Calculated properties

Within RPBE//rev-vdW-DF2, the reaction N2O* → N2* + O* on Rh(111) precovered with 3.0 CH2CHCH2 per nm² (1.01 nm² cell) (remark: no saddle was found on the path; the top lies below the separated reactants or products) is found to have a maximum energy along the proposed path relative to the separately adsorbed products of 2.31 eV, a top of the proposed energy profile, with the gas-phase reactant as the zero of energy of 0.39 eV and a highest energy along the proposed pathway minus the clean-surface value, both relative to the gas phase of 0.00 eV.
Within RPBE//rev-vdW-DF2, the dissociation of adsorbed Si₂H₆ into adsorbed SiH₃SiH₂ and H on the Cl-covered, Si-terminated NbSi₂(101̄2) surface (9.1 Cl nm⁻²) (surface cell area 1.53 nm²) (remark: the surface itself rearranges; the layer rearranges into a lower form than its reference; the layer rearranges into a higher form than its reference, and a lower one may exist; an adsorbed state may be short-lived; the layer has a lower arrangement that the search missed; counts from the reactant's rearranged layer; the top may be too high, as its layer is in a higher form than the reactant's; the search may have missed a lower arrangement of the layer; may include a further rebuilding of the surface; the barrier may be far too high, as the top wasn't joined to the reactant; getting through the layer probably has a higher barrier; no saddle, as the path falls straight to the products) is found to have a maximum energy along the proposed path relative to the separately adsorbed products of 1.15 eV.